Computed values

r2SCAN+rVV10 gives Si3N4(10-10) (β phase, clean surface + 4.5 adsorbed HCl per nm²) (A = 1.32 nm² per surface cell) (remark: a rebuilt layer, which a real surface needn't reach; from a provisional projection) a mean ICOHP for H-N pairs where the added H binds to 1 N of -8.65 eV and a mean H-N bond order (ICOBI) for added H bonded to 1 N of 0.86.